DFT results

We ran PET-OMat-S (machine-learned potential) on a neutral v_Nb center in Nb2CrB2 (P4/mbm, tetragonal) (30-atom cell, chemical potentials of the pure elements) and found that its formation energy is 5.49 eV.
We ran MACE-MPA-0 (machine-learned potential) on a neutral Va_V center in TaVN2 (P-6m2, hexagonal) (36-atom cell, chemical potentials of the pure elements) and found that its formation energy is 1.55 eV.
When a neutral Ge_Sb center (site 1 of 2) in hexagonal GeSb4Te7 (36-atom cell, chemical potentials of the pure elements) is calculated with r2SCAN+rVV10, the formation energy is 0.40 eV.
When a neutral Te_Cd center (site 2 of 5) in Cd5HgTe6 (P3m1, trigonal) (36-atom cell, chemical potentials of the pure elements) is calculated with DFT (LDA), the formation energy is 2.16 eV.